First-principles data

formula & space group & system & functional & remark & result \\
\hline
diamond (carbon) & - & C_{i}–Be_{C} complex, charge -1, spin 1/2, about C1 symmetry, nucleus: C with 2 C at 1.25 to 1.34 Å and 1 Be at 1.59 Å, part of the defect and with the most spin & r²SCAN on HSE06 geometries & this charge is never the stable one; in a test radical the isotropic part was over 25% off the all-electron value & isotropic ¹³C hyperfine coupling constant 189 MHz; axial component b of the carbon-13 hyperfine tensor (A∥ = a + 2b) 74.3 MHz \\
4H-silicon carbide & P63mc, #186 & Au_{i}, 4H polytype, charge 0, spin 1/2, about C1 symmetry, nucleus: C with 4 Si at 1.88 to 1.91 Å, 2.78 Å from the atom with the most spin & HSE06 & this charge is never the stable one & isotropic ¹³C hyperfine coupling constant 18.4 MHz; axial component b of the carbon-13 hyperfine tensor (A∥ = a + 2b) 2.96 MHz; net spin within the atom's Voronoi cell 0.036 electrons; integrated s spin density inside the atomic PAW sphere 0.003 electrons; PAW-sphere p spin population of the atom 0.012 electrons \\
ordered Hf0.5Zr0.5O2 & Pc, #7 & Si_{Hf}–C_{O} complex, polar orthorhombic phase, Hf and Zr in alternate (001) planes, charge -1, spin 1/2, on the O site with 2 Hf and 2 Zr at a mean 2.19 Å, about C1 symmetry, nucleus: C with 1 Si at 1.87 Å, 2 Zr at 2.33 to 2.44 Å and 1 Hf at 2.35 Å, part of the defect and with the most spin & HSE06 & this charge is never the stable one & isotropic ¹³C hyperfine coupling constant 57.4 MHz; axial component b of the carbon-13 hyperfine tensor (A∥ = a + 2b) 60.1 MHz; net spin within the atom's Voronoi cell 0.705 electrons; integrated s spin density inside the atomic PAW sphere 0.020 electrons; PAW-sphere p spin population of the atom 0.346 electrons \\